DFT results

Q: What does r²SCAN give for hexagonal NaZnP (P-6m2)?
A: The static dielectric constant ε_0 is 13.

Task: estimate the r²SCAN result for monoclinic KCuAu2S2 (P2/c).
Answer: static dielectric constant ε_0 10

Q: What does r2SCAN+rVV10 give for cubic CsNaHfF6 (F-43m)?
A: The static dielectric constant ε_0 is 5.

Q: What does r²SCAN give for tetragonal NaNdO2 (I4_1/amd)?
A: The static dielectric constant ε_0 is 19.

Q: What does r²SCAN give for K2ZnF4 (I4/mmm)?
A: The static dielectric constant ε_0 is 7.

Measurements on AlPO4 (phase not stated) find a static permittivity of 3 (microwave dielectric ceramic).
Task: estimate the r²SCAN result for low-cristobalite AlPO4.
Answer: static dielectric constant ε_0 4

Q: What does r²SCAN give for Cu3TaTe3Se (R3m)?
A: The static dielectric constant ε_0 is 8.

Task: estimate the HSE06 result for K2SnAs2O6 (R-3m).
Answer: static dielectric constant ε_0 11

As measured, TeO2 (P41212) has a static permittivity of 23.4 (single crystal, 298 K).
Task: estimate the r2SCAN+D4 result for TeO2 (P21/c).
Answer: static dielectric constant ε_0 26

Q: What does r²SCAN give for orthorhombic Cs3AsO4 (Imm2)?
A: The static dielectric constant ε_0 is 8.

Task: estimate the r²SCAN result for CaTb4Si3O13 (P63).
Answer: static dielectric constant ε_0 14

Task: estimate the HSE06 result for triclinic Li4MoO5 (P-1).
Answer: static dielectric constant ε_0 23

Task: estimate the r²SCAN result for tetragonal Rb2SrHfO4 (I-4).
Answer: static dielectric constant ε_0 10

Q: What does r²SCAN give for monoclinic AgVTeO5 (P2_1/c)?
A: The static dielectric constant ε_0 is 14.

Q: What does r²SCAN give for CsTl(IO3)2 (R3m)?
A: The static dielectric constant ε_0 is 18.

Task: estimate the r²SCAN result for Na2BeB2O5 (C2).
Answer: static dielectric constant ε_0 6

Q: What does r²SCAN give for monoclinic RbTlWO4 (C2/c)?
A: The static dielectric constant ε_0 is 12.

Task: estimate the r²SCAN result for monoclinic KAcO2 (C2/c).
Answer: static dielectric constant ε_0 20

Task: estimate the HSE06 result for orthorhombic MgB2O4 (Pbcn).
Answer: static dielectric constant ε_0 6

Q: What does PBEsol give for cubic K2UZrO6 (Fm-3m)?
A: The static dielectric constant ε_0 is 27.

Q: What does r2SCAN+rVV10 give for trigonal Li2ThP2 (P-3m1)?
A: The static dielectric constant ε_0 is 20.

In experiments on In2S3 (β, I41/amd), the static permittivity is 13.5 (300 K, n-type).
Q: What does r2SCAN+rVV10 give for orthorhombic In2S3 (Pbcn)?
A: The static dielectric constant ε_0 is 19.

Task: estimate the r2SCAN+rVV10 result for ScTeCl (Pmmn).
Answer: static dielectric constant ε_0 16

Task: estimate the r²SCAN result for thenardite-type Cd2SiO4.
Answer: static dielectric constant ε_0 11

Task: estimate the r2SCAN+rVV10 result for rhombohedral K4CdAs2 (R-3m).
Answer: static dielectric constant ε_0 8

Task: estimate the r²SCAN result for K2SnO3 (Pnma).
Answer: static dielectric constant ε_0 8

Q: What does r2SCAN+rVV10 give for β-KBiS2?
A: The static dielectric constant ε_0 is 41.

Q: What does r²SCAN give for monoclinic BeAs2O6 (C2)?
A: The static dielectric constant ε_0 is 6.

Q: What does r2SCAN+rVV10 give for monoclinic Ra2LaI2Br5 (P2_1/m)?
A: The static dielectric constant ε_0 is 10.

Measurements on LuNbO4 (C2/c) find a static permittivity of 17.4 (ceramic, microwave frequency (GHz)).
Q: What does HSE06 give for fergusonite LuNbO4 (C2/c)?
A: The static dielectric constant ε_0 is 20.

Q: What does r2SCAN+rVV10 give for orthorhombic K2AuSb (Cmcm)?
A: The static dielectric constant ε_0 is 12.

Task: estimate the r2SCAN+rVV10 result for tetragonal Rb3NbTe4 (P-42_1c).
Answer: static dielectric constant ε_0 8